Computed values

[WC] NaLiNb2O6 (R3, No. 146) (remark: doubtful: it includes the strain energy of another functional's geometry): E_f = -2.59 eV per atom
[SevenNet-l3i5 (machine-learned potential)] ordered Sc0.75In0.25N (C2/m, No. 12): E_f = -1.38 eV per atom
[MACE-MPA-0 (machine-learned potential)] Pb2HfRuO6 (I4/m, No. 87): E_f = -1.92 eV per atom
[PW91] InGaAl2N4 (P-4m2, No. 115) (remark: doubtful: it includes the strain energy of another functional's geometry): E_f = -0.79 eV per atom
[r2SCAN] ordered W0.25Mo0.75S2 (P-6m2, No. 187) (remark: doubtful: it includes the strain energy of another functional's geometry): E_f = -0.96 eV per atom
[r2SCAN] AgPSe2 (C2/m, No. 12): E_f = -0.05 eV per atom
[r2SCAN] tungsten(VI) oxide (P-421m, No. 113): E_f = -2.31 eV per atom; vs observed: WO3 (P21/c): formation enthalpy -201.45 kcal/mol (298 K, yellow form)
[PBEsol] Sr2HfSnO6 (P4/m) (remark: doubtful: it includes the strain energy of another functional's geometry): E_f = -2.87 eV per atom
[rev-vdW-DF2] ordered W0.5Mo0.5Te2 (Cm, No. 8): E_f = -0.12 eV per atom
[LDA] Al2GaAs3 (P3m1, No. 156): E_f = -0.44 eV per atom
[PBE] BaSnZr2O6 (Amm2, No. 38): E_f = -2.87 eV per atom
[PBE+D3(BJ)] SnS2 (Pa-3): E_f = -0.32 eV per atom; vs observed: SnS2 (hexagonal, P-3m1): formation enthalpy -153.6 kJ/mol (298.15 K)
[revPBE] In6AlP5As2 (R3m, No. 160): E_f = -0.28 eV per atom
[PBEsol] ordered CdS0.5Se0.5 (R-3m, No. 166): E_f = -0.49 eV per atom
[PBE] rutile hafnia: E_f = -3.44 eV per atom; vs observed: HfO2 (monoclinic, P21/c): formation enthalpy -1144.7 kJ/mol (298 K)
[MACE-MPA-0 (machine-learned potential)] Pb2TiSnO6 (P4mm, No. 99): E_f = -1.99 eV per atom